First-principles data

## the reaction HCOOH* → HCOO* + H* on Mo(110) precovered with 8.9 Cl per nm², 1.12 nm² cell
optB88-vdW//rev-vdW-DF2 results
remark: not checked against measurements; the layer rearranges into a higher form than its reference, and a lower one may exist
energy of reaction with all species adsorbed separately: -0.17 eV

## reaction RuO(dmpd)* → Ru(dmpd)* + O* on Ru(10-11), dmpd: 2,4-dimethylpentadienyl
rev-vdW-DF2 results
remark: this method puts whole depositions too far uphill
energy of reaction with all species adsorbed separately: -0.50 eV